Calculations on Cs4MgP2 (space group R-3m) with MN15-L (remark: doubtful: the gap is so narrow that the bands may be inverted) yield a conduction-band effective mass of 0.27 m₀.
Calculations on Hf2 Se6 Zr1 (space group C2/m) with r2SCAN+D3(BJ) (remark: doubtful) yield a conduction-band effective mass of 0.51 m₀.
With HSE06+D3, we obtain for a 2D sheet of Br1 Ca1 O1 (space group C2/m) (layer number N = 1) (remark: doubtful) a conduction-band effective mass of 0.83 m₀.
With DFT (PBEsol), we obtain for Ba2Sn3O8 (space group C2/m) a conduction-band effective mass of 0.37 m₀.
Calculations on Rb2NaP (space group P63/mmc) with sX-LDA yield a conduction-band effective mass of 0.13 m₀.
With optPBE-vdW, we obtain for Cd5 Hg1 S3 Se1 Te2 (space group Cm) (remark: doubtful: the gap is so narrow that the bands may be inverted) a conduction-band effective mass of 0.05 m₀.
With DFT (PBEsol), we obtain for Pb3CdS2Se2 (space group R-3m) a conduction-band effective mass of 0.21 m₀.
Calculations on a 2D sheet of At2 Br1 (space group C2) (4L) with r2SCAN+rVV10 yield a conduction-band effective mass of 0.55 m₀.
With TASK, we obtain for Cl2 O2 Pb2 Sr1 (space group C2/m) a conduction-band effective mass of 0.70 m₀.
With r2SCAN+D4, we obtain for MgCdSSe (space group Cm) a conduction-band effective mass of 0.20 m₀.
Calculations on O7 Pb1 Zr3 (space group P2_1/m) with r2SCAN meta-GGA yield a conduction-band effective mass of 1.03 m₀.
Calculations on cubic LaAlO3 (space group Pm-3m) with r2SCAN meta-GGA yield a conduction-band effective mass of 0.56 m₀.
Calculations on Ag2 Mg1 Si1 Te4 (space group I-42m) with mTASK (remark: doubtful) yield a conduction-band effective mass of 0.26 m₀.
With N12, we obtain for S2 Zr1 (space group R-3m) a conduction-band effective mass of 0.62 m₀.
Calculations on Ba2 O7 Ta2 (space group C2/m) with MGGAC yield a conduction-band effective mass of 0.56 m₀.
Calculations on B4 S4 Se3 Te1 (space group P1) with rVV10 yield a conduction-band effective mass of 1.47 m₀.
Calculations on RbTlIn2I2Cl2 (space group P2/m) with DFT (PBEsol) (remark: doubtful) yield a conduction-band effective mass of 0.43 m₀.
Calculations on O6 Sn1 Ta2 (space group C2/m) with r2SCAN+rVV10 yield a conduction-band effective mass of 0.95 m₀.
With r2SCAN+SOC, we obtain for Al3 As3 In2 P2 (space group C2) (remark: doubtful) a conduction-band effective mass of 0.33 m₀.
Calculations on Al5PSb4 (space group Imm2) with DFT (PBEsol) yield a conduction-band effective mass of 0.40 m₀.
Calculations on Ba1 O8 Sr2 V2 (space group R3m) with DFT (PBEsol) yield a conduction-band effective mass of 1.96 m₀.
With r2SCAN meta-GGA, we obtain for Au1 Cs2 P1 (space group Cmcm) a conduction-band effective mass of 0.41 m₀.
Calculations on Cd3 Mg2 S1 Se4 (space group R3m) with DFT (PBEsol) yield a conduction-band effective mass of 0.11 m₀.
With MGGAC, we obtain for a 2D sheet of I6 Li2 Te1 (space group R-3) (layer number N = 1) (remark: doubtful) a conduction-band effective mass of 2.63 m₀.